DFT results

| Formula | Case | Functional | Mean Mg–C distance (defect Mg to 3 C neighbours) [Å] |
|---|---|---|---|
| 4H-SiC | magnesium–vacancy complex (Mg_Si–v_C), 4H polytype, charge -2, Cs symmetry | RPBE at r2SCAN's lattice | 2.120 |